DFT results

excess Sb atom in non-crystalline TiN, seeded in the largest open-volume sites and relaxed, site-averaged / r2SCAN meta-GGA (remark: a learned potential made the glass) / Bader charge of Sb at its equilibrium site -0.52 e / Bader volume of Sb at its equilibrium site 25.8 Å3 / Sb magmom, relaxed site 0 Bohr magnetons / dNN of Sb at its relaxed site 2.30 Å
α-cristobalite SiO2(101) with 4.9 single silanols per nm², Sb atom (in C6H18ClGaSbSi2; bonded to Ga and 2 Si) of the adsorbed product of the step O-GaCl2* + Sb(SiMe3)3 → O-GaCl(Sb(SiMe3)2)* + SiMe3Cl (earlier: GaCl3 monomer binds at O-H and loses Cl as HCl), coverage 0.61 per nm² / r2SCAN on r2SCAN+rVV10 geometries (remark: the product may have lower forms) / ground-state Bader charge of Sb -0.44 e
Sb_Ta substitutional defect in amorphous TaB₂, site-averaged / r2SCAN meta-GGA (remark: a learned potential made the glass) / Bader charge of Sb 0.47 e / volume assigned to antimony by Bader partitioning of the charge density 16.8 Å3 / Sb magmom 0 Bohr magnetons / nearest-neighbor distance of Sb 2.31 Å
Fe (Im3̄m), cleavage through a sheet of Sb on Fe sites in the (100) plane, Sb at the cleaved surface after relaxation, Sb areal density 3.22 nm⁻², i.e. 1 per 4 in-plane primitive cells, uncharged cell, interlayer spacing 1.39 Å at the cut / DFT (PBEsol) / Bader charge on Sb -0.14 e / shortest antimony-iron distance 2.685 Å / vertical position of Sb with respect to the outermost host atom (positive outward) 0.48 Å / μ(Sb) 0.05 Bohr magnetons